First-principles data

Q: What does r²SCAN give for a P dopant on a N site in Hf₄InGaN₂ (space group P6̄m2, no. 187) (substituted fraction x = 1/8)?
A: The DOS within ~0.4 eV of EF is 0.320 states/eV per atom.

Q: What does r²SCAN give for ZrAuGe₂ (space group P4/mmm, no. 123)?
A: The DOS within ~0.4 eV of EF is 0.408 states/eV per atom.

Q: What does r²SCAN give for a Fe dopant on a Cu site in NbIr₂Cu (space group I4/mmm, no. 139) (20% Fe substitution)?
A: The DOS within ~0.4 eV of EF is 0.573 states/eV per atom, the spin polarization near EF is -7.56 %, the M_tot per cell is 3.377 Bohr magnetons and the maximum atom-resolved spin moment is 3.106 Bohr magnetons.

Q: What does HLE17 give for a neutral Bi-on-Sn antisite defect in Fe₂SnBiO₆ (space group R3, no. 146) (supercell of 40 atoms) (remark: not the ground state)?
A: The DOS within ~0.4 eV of EF is 0.308 states/eV per atom, the spin polarization near EF is -99.98 %, the M_tot per cell is 37 Bohr magnetons and the maximum atom-resolved spin moment is 3.983 Bohr magnetons.

Task: estimate the HSE12s result for In₅AlN₂As₄ (space group P3m1, no. 156).
Answer: DOS within ~0.4 eV of EF 0.061 states/eV per atom

Task: estimate the optB88-vdW result for Ni₇Zn₃ (space group C2/m, no. 12).
Answer: DOS within ~0.4 eV of EF 1.113 states/eV per atom, spin polarization near EF -17.05 % and maximum atom-resolved spin moment 0.221 Bohr magnetons

Q: What does PBEsol give for CaPd₄P₂ (space group P4₂/mnm, no. 136)?
A: The DOS within ~0.4 eV of EF is 0.503 states/eV per atom, the polycrystalline shear modulus in the Voigt-Reuss-Hill approximation is 43.87 GPa, the aggregate Young's modulus Y (VRH) is 120.2 GPa, the elastic stiffness constant C11 is 194.3 GPa, the elastic stiffness constant C12 is 122.2 GPa and the elastic stiffness constant C13 is 138.2 GPa.

Task: estimate the HSE06 result for Sr₂Pd₄CuSi₃ (space group P4̄m2, no. 115).
Answer: DOS within ~0.4 eV of EF 0.417 states/eV per atom

Q: What does r²SCAN give for a F dopant on an O site in CaRh₃O₄ (space group Pm3̄n, no. 223) (substituted fraction x = 1/16)?
A: The DOS within ~0.4 eV of EF is 0.731 states/eV per atom.

Q: What does r²SCAN give for a W dopant on a Ti site in HfZr₂TiN₄ (space group P6̄m2, no. 187) (substituted fraction x = 1/4)?
A: The DOS within ~0.4 eV of EF is 0.309 states/eV per atom.

Q: What does r²SCAN give for a W dopant on a Ta site in L12 TaCo₃ (space group Pm3̄m, no. 221) (25% W substitution)?
A: The DOS within ~0.4 eV of EF is 0.775 states/eV per atom.

Q: What does HSE06 give for a Ga dopant on a Zn site (site 1 of 5) in CuZn₁₅ (space group P6̄m2, no. 187) (substituted fraction x = 1/45) (remark: doubtful)?
A: The DOS within ~0.4 eV of EF is 0.152 states/eV per atom.

Task: estimate the PBEsol result for a Zn dopant on a Sn site (4-fold site) in La₂Pd₄Sn₃Ge (space group C222, no. 21) (substituted fraction x = 1/9).
Answer: DOS within ~0.4 eV of EF 0.581 states/eV per atom

Q: What does HSE06 give for In substituting for Sn (site 1 of 2) in Pd12AgSn3 (space group P4/mmm) (1 in 6)?
A: The DOS within ~0.4 eV of EF is 0.468 states/eV per atom.

Task: estimate the HSE06 result for Ca4MgAg (space group P4/mmm).
Answer: DOS within ~0.4 eV of EF 0.734 states/eV per atom

Q: What does PBEsol give for the neutral O interstitial in IrPd₃ (space group I4/mmm, no. 139) (supercell of 32 atoms)?
A: The DOS within ~0.4 eV of EF is 1.346 states/eV per atom.

Q: What does r²SCAN give for Sr₂FeCoN₄ (space group Cmc2₁, no. 36)?
A: The DOS within ~0.4 eV of EF is 0.566 states/eV per atom and the ΔE_mix vs. Cmce SrFeN₂ and Cmce SrCoN₂ is -12.90 meV/atom.

Task: estimate the rMS-RPBEl result for CaLaN₄ (space group C2, no. 5).
Answer: DOS within ~0.4 eV of EF 0.454 states/eV per atom

Q: What does optB88-vdW give for La₂PtNi₄Sb₃ (space group C222, no. 21)?
A: The DOS within ~0.4 eV of EF is 0.749 states/eV per atom.

Task: estimate the HSE06 result for the neutral Al vacancy (next to 9 Al and 3 Cu) in CoCuAl₃ (space group R3m, no. 160) (supercell of 35 atoms).
Answer: DOS within ~0.4 eV of EF 0.309 states/eV per atom, spin polarization near EF -6.68 %, M_tot per cell 13 Bohr magnetons and maximum atom-resolved spin moment 1.900 Bohr magnetons

Q: What does r2SCAN+D4+SOC give for In₄Ga₂SbP₅ (space group C2/m, no. 12)?
A: The DOS within ~0.4 eV of EF is 0.407 states/eV per atom.

Q: What does PBEsol give for a Pb dopant on a Ga site (12-fold site) in Sc₃PdGa₅ (space group P6̄2m, no. 189) (20% Pb substitution)?
A: The DOS within ~0.4 eV of EF is 0.430 states/eV per atom.

Q: What does r2SCAN+rVV10 give for a Mn dopant on a Cu site in CoAg₂Cu (space group Pmm2, no. 25) (25% Mn substitution) (remark: doubtful: the cells may be in different spin or electronic states, so their differences needn't come from the stated change)?
A: The DOS within ~0.4 eV of EF is 0.452 states/eV per atom, the spin polarization near EF is -34.76 % and the M_tot per cell is 11.62 Bohr magnetons.

Q: What does rMGGAC give for HfZr₂CN₂ (space group I4/mmm, no. 139)?
A: The DOS within ~0.4 eV of EF is 0.242 states/eV per atom.

Task: estimate the PBEsol result for MnFe₂Ni₃ (space group P4/nmm, no. 129).
Answer: DOS within ~0.4 eV of EF 1.188 states/eV per atom, spin polarization near EF 18.03 % and maximum atom-resolved spin moment 2.513 Bohr magnetons

Q: What does r2SCAN+D3(BJ) give for a Br dopant on a S site (site 2 of 2) in tantalum(IV) sulfide (space group R3̄m, no. 166) (substituted fraction x = 1/16)?
A: The DOS within ~0.4 eV of EF is 0.458 states/eV per atom.

Task: estimate the PBEsol result for a neutral Ge-on-Mn antisite defect in TiNiSi-type MnNiGe (supercell of 24 atoms).
Answer: DOS within ~0.4 eV of EF 0.578 states/eV per atom, spin polarization near EF -30.22 %, M_tot per cell 19.49 Bohr magnetons and maximum atom-resolved spin moment 2.849 Bohr magnetons

Q: What does WC give for YPd₅Sn (space group P4/mmm, no. 123)?
A: The DOS within ~0.4 eV of EF is 0.214 states/eV per atom.

Task: estimate the optB88-vdW result for a Sc dopant on a Ti site in TiRhCu₄ (space group F4̄3m, no. 216) (substituted fraction x = 1/4).
Answer: DOS within ~0.4 eV of EF 0.644 states/eV per atom

Task: estimate the OFR2 result for LiRuO₃ (space group C2/m, no. 12) (remark: doubtful: the cell isn't fully relaxed).
Answer: DOS within ~0.4 eV of EF 0.462 states/eV per atom

Q: What does HISS give for the neutral Au vacancy in ScAu₂Al (space group Fm3̄m, no. 225) (supercell of 32 atoms)?
A: The DOS within ~0.4 eV of EF is 0.350 states/eV per atom.

Q: What does rMS-RPBEl give for the neutral O vacancy (site 2 of 4) in MgFeCr₄O₈ (space group Imm2, no. 44) (supercell of 28 atoms)?
A: The DOS within ~0.4 eV of EF is 0.116 states/eV per atom, the spin polarization near EF is -94.27 %, the M_tot per cell is 8 Bohr magnetons and the maximum atom-resolved spin moment is 3.512 Bohr magnetons.